Formula; System; Theory; Remark; Result
amorphous In-Zn-O with In:Zn = 5:1; O atom (neighbours In at 2.08 Å (which has 6 O), In at 2.09 Å (5 O), Zn at 2.15 Å (5 O), Zn at 2.36 Å (5 O)), quenched sample no. 3, free of defects, convolved with a 1 eV broadening function, energies calibrated on the observed peak of ZnO; LAK with a full core hole on r2SCAN geometries; "such values missed their lab check; a learned potential made the glass"; "onset energy of the oxygen K-edge NEXAFS spectrum at the 0.25 Mb level 531.25 eV; O K-edge absorption centroid position in the 528–548 eV window 538.27 eV; O K-edge XAS peak position (1st of 3 peaks) 533.0 eV; E_peak (O K-edge XAS, 2nd of 3 peaks) 534.4 eV; hν at O K-edge XAS peak 3 of 3 546.1 eV"
amorphous InGaZnO4 of low density (5.24 g/cm³); O atom (neighbours Zn at 1.99 Å (which has 4 O), Zn at 2.08 Å (4 O), In at 2.10 Å (5 O), In at 2.19 Å (6 O)), defect-free, quenched sample 6, 1 eV broadening, energy scale calibrated to ZnO's measured peak; LAK with a full core hole on r2SCAN geometries; "such values missed their lab check; a learned potential made the glass"; "onset energy of the oxygen K-edge NEXAFS spectrum at the 0.25 Mb level 531.96 eV; O K-edge absorption centroid position in the 528–548 eV window 538.31 eV; O K-edge XAS peak position (1st of 2 peaks) 534.3 eV; E_peak (O K-edge XAS, 2nd of 2 peaks) 538.9 eV"
amorphous Ga-Zn-O with Ga:Zn = 1:5; mean spectrum of 8 random O atoms, quenched sample no. 2, free of defects, convolved with a 1 eV broadening function, energies calibrated on the observed peak of ZnO; r2SCAN with half a core hole; "such values missed their lab check; a learned potential made the glass"; "onset energy of the oxygen K-edge NEXAFS spectrum at the 0.25 Mb level 532.00 eV; O K-edge absorption centroid position in the 528–548 eV window 538.93 eV; O K-edge XAS peak position (1st of 2 peaks) 535.2 eV; E_peak (O K-edge XAS, 2nd of 2 peaks) 537.1 eV"
amorphous phase of In-Ga-Zn-O with 3:2:1 cation stoichiometry; O atom (neighbours Ga at 2.09 Å (which has 5 O), In at 2.12 Å (5 O), In at 2.13 Å (6 O), In at 2.24 Å (6 O)), quenched sample no. 4, free of defects, convolved with a 1 eV broadening function, energies calibrated on the observed peak of ZnO; r2SCAN with half a core hole; "such values missed their lab check; a learned potential made the glass"; "onset energy of the oxygen K-edge NEXAFS spectrum at the 0.25 Mb level 531.77 eV; O K-edge absorption centroid position in the 528–548 eV window 538.67 eV; O K-edge XAS peak position (1st of 2 peaks) 533.7 eV; E_peak (O K-edge XAS, 2nd of 2 peaks) 539.6 eV"